Computed values

crystal & space group & system & theory & result \\
\hline
KY$_{3}$Hf$_{4}$Sb$_{2}$Te$_{2}$O$_{24}$ & P$\bar{3}$, no. 147 & - & r2SCAN & bulk modulus 94 GPa \\
B20 PtAl & - & (210) surface plane & r2SCAN & work function 4.94 eV \\
orthorhombic SiS2 & Ibam & - & r2SCAN & net magnetic moment 0.00 μB/atom \\
LiTa$_{2}$S$_{6}$ & P$\bar{3}$1m, no. 162 & - & r2SCAN+D4 & shear modulus 17 GPa; Young's modulus 43 GPa \\